DFT results

| Formula | Case | Method | Remark | Removal energy (at the easiest site found, with any ligands taken from the surface) [eV] |
|---|---|---|---|---|
| initially clean Rh(111) after adsorption of 5.4 N atoms per nm² | removal of one surface atom as Rh(g), surface unit cell of 0.75 nm² | RPBE//r2SCAN+rVV10 | not checked against measurements; an upper bound; r2SCAN+rVV10's magnetism here may be an artefact | 5.70 |